Simulation summary

Crystal  System  Theory  Remark  Desorption energy of the volatile etch product [eV]
α-AlF3(01-12) at its sixfold site  reaction Al(OiPr)3* → Al vacancy + Al(OiPr)3(g) at a top Al atom (originally bonded to 6 F), 1.92 nm² cell  ωB97M-V//r²SCAN+rVV10  not checked against measurements; a state may be metastable  5.59